First-principles data

With DFT-HSE06, we obtain for C10H10O2S2 [P21] a computed lowest direct bandgap of 4.39 eV and a computed fundamental gap including spin–orbit effects of 4.24 eV. Calculations on cesium neptunium tantalum oxide (CsNpTaO<sub>6</sub>) [Imma, No. 74] with DFT-r2SCAN yield a computed lowest direct bandgap of 1.91 eV and a computed fundamental gap including spin–orbit effects of 1.59 eV.